Fe2Ni2Tl2TeS3 in C2 by DFT-LDA (remark: not the ground state; doubtful: it includes the strain energy of another functional's geometry) → enthalpy of mixing ΔH_mix from the I-4m2 end members FeNiTlS2 and FeNiTlTe2 2.756 meV atom⁻¹
ZrN(10-10) slab in P6_3/mmc, thickness t = 5.5 Å by GGA-PBE → DOS within ~0.2 eV of E_F 0.257 states/eV per atom
willemite-II Si3N4 in I-43d, Se substituting for N, 1 in 16 by GGA-PBEsol (remark: doubtful) → net μ_spin per cell 0.125 μ_B, largest atomic spin magnetic moment 0.003 μ_B
Ga3PAs2 in Imm2, (100) surface, 7.9 Å film by HSE06@PBE → ionization energy 5.5 eV
orthorhombic PtSi(0 1 0) slab, thickness t = 3.6 Å by r2SCAN+rVV10 → work function φ 5.2 eV [expt.: PtSi (Pnma): work function = 4.97 eV]
NiTiSi2 in Pmmn by PET-OMat-S (machine-learned potential) → formation energy -0.5 eV per atom
Mg2PCl(11-20) slab in P-6m2, thickness t = 6.7 Å by DFT-LDA → electron affinity (EA) 3.8 eV
CoTi(1 1 0) slab in Pm-3m, thickness t = 4.1 Å by r2SCAN meta-GGA (remark: doubtful: it includes the strain energy of another functional's geometry) → surface energy 2.2 J m⁻²
GaAlAs2 in P3m1, (11-20) surface, 8.0 Å film by GGA-PBEsol → mean nearest-neighbour distance 2.433 Å, film thickness measured between the outermost atomic centers 6.480 Å, closest atom–atom distance 2.412 Å
Zn2MgO3 in P3m1, neutral Zn vacancy (site 2 of 2), 24-atom supercell under +0.75% (0001) biaxial strain ({111} of the parent cubic lattice) by GGA-PBE → net μ_spin per cell 1.997 μ_B, largest atomic spin magnetic moment 0.369 μ_B
TiSiO4(1 0 0) slab in Cmmm, thickness t = 12.6 Å by GGA-PBE → electron affinity (EA) 6.2 eV
CdI2-type HfSe2, neutral Hf vacancy, 27-atom host supercell by PBE+D3(BJ) → calculated widest DOS gap near the Fermi level E_F 0.442 eV, calculated HOMO-LUMO gap 0.000 eV [expt.: HfSe2 (P-3m1): band gap = 1.13 eV (n-type)]
tetragonal ZrO2(1 0 0) slab, thickness t = 5.4 Å by GGA-PBE → electron affinity (EA) 2.3 eV [expt.: ZrO2 (phase not stated): electron affinity = 2.07 eV]
HfZrCl8 in P2 by optB88-vdW → G_VRH 8.86 GPa, VRH-averaged elastic modulus E 22.64 GPa, highest Γ-point phonon frequency of the simulation cell 396.6 cm-1, enthalpy of mixing ΔH_mix from the P2/c end members HfCl4 and ZrCl4 -0.156 meV atom⁻¹
FeCoNi2B4 in Pm by GGA-PBE → DOS within ~0.4 eV of E_F 0.390 states/eV per atom
hexagonal La2O2S(10-11) slab, thickness t = 6.2 Å by r2SCAN meta-GGA → mean nearest-neighbour distance 2.463 Å, film thickness measured between the outermost atomic centers 4.519 Å, closest atom–atom distance 2.312 Å
NbHf3S8, sheet by GGA-PBE → work function φ 6.0 eV
BiLaOSe2(1 0 0) slab in P4/nmm, thickness t = 6.2 Å by GGA-PBEsol → calculated band gap 0.0 eV
Ga3InSe3S in P3m1, Ga-site Al (site 1 of 3), on 1 of 12 sublattice sites by DFT-LDA → calculated widest DOS gap near the Fermi level E_F 0.517 eV, calculated HOMO-LUMO gap 0.517 eV
InScN2(0 1 0) slab in C2/m, thickness t = 6.5 Å by DFT-LDA (remark: doubtful: it includes the strain energy of another functional's geometry) → surface energy 2.3 J m⁻²
MgGeO3 in R32, neutral Ge antisite on the Mg site, 40-atom host supercell, chemical potentials taken from the elemental phases by GGA-PBE → energy of formation 5.2 eV
SiP, neutral Si-on-P antisite (site 1 of 3) in a sheet, 36-atom cell, P-rich by r2SCAN meta-GGA → energy of formation 2.4 eV
Mg2Cd2HgTeSe4 in C2, (100) surface, 19.4 Å film by HSE06@PBE (remark: doubtful: the cells may differ in a second way, such as a distortion that only some of them made, so their differences needn't come from the stated change) → ionization energy 6.2 eV
In2NSb in P-4m2, N-site As, on 1 of 8 sublattice sites by GGA-PBEsol → unit cell dimension a 3.988 Å, c-axis lattice parameter 6.161 Å, ⟨d⟩ from the doped site to its 4 NNs 2.703 Å, per-atom volume change ΔV/V_0 3.598 %
FeSi-type RuSi in P213, (001) surface, 9.5 Å film by GGA-PBE → surface energy 2.1 J m⁻²
LaAg2 in Imma by GGA-PBE (remark: doubtful: it includes the strain energy of another functional's geometry) → formation energy -0.3 eV per atom
Ga3Al3AsSb5 in P1, neutral Al vacancy (site 3 of 3), 24-atom cell, from the pure elements by DFT-LDA (remark: doubtful) → energy of formation 2.0 eV
Ti3ZrN4(0 1 0) slab in C2/m, thickness t = 7.6 Å by GGA-PBE → work function φ 2.9 eV
H4MnO2BrCl in Cm by RPBE → largest atomic spin magnetic moment 4.435 μ_B
wurtzite GaSb(10-10) slab in P6_3mc, thickness t = 7.5 Å by HSE06 hybrid DFT → electron affinity (EA) 3.8 eV [expt.: GaSb (F-43m): electron affinity = 4.06 eV (approximate value)]
FePTe3, neutral P antisite on the Te site in a sheet, 30-atom host supercell by GGA-PBEsol (remark: doubtful) → work function φ 4.4 eV
NbWSe4 in P-3m1, Bi substituting for Nb, 25% Bi by GFN1-xTB (tight binding) (remark: doubtful: it relaxed to a cell whose proportions differ from the given one's by over 8%) → DOS within ~0.4 eV of E_F 0.538 states/eV per atom